First-principles data

Ag<sub>4</sub>S<sub>2</sub>F (space group Cmcm) by DFT (r2SCAN) => absorption of a small sphere in water (400 to 700 nm) 9.5 μm²/μm³, absorption of a small sphere in water (700 to 1350 nm) 15 μm²/μm³
orthorhombic ruthenium diboride by DFT (r2SCAN) => absorption of a small sphere in water (400 to 700 nm) 13 μm²/μm³, absorption of a small sphere in water (700 to 1350 nm) 4.6 μm²/μm³
Ca6In5Bi (space group Cmmm) by DFT (r2SCAN) => absorption of a small sphere in water (400 to 700 nm) 25 μm²/μm³, absorption of a small sphere in water (700 to 1350 nm) 4.8 μm²/μm³
CaRuGe3 (space group I4mm) by DFT (r2SCAN) => absorption of a small sphere in water (400 to 700 nm) 19 μm²/μm³, absorption of a small sphere in water (700 to 1350 nm) 4.5 μm²/μm³